Simulation summary

| Compound | Symmetry | Theory | Remark | Highest zone-center phonon frequency [cm-1] |
|---|---|---|---|---|
| magnesium platinum oxide MgPtO2 | R-3m, rhombohedral | PBE | without LO-TO splitting | 726 |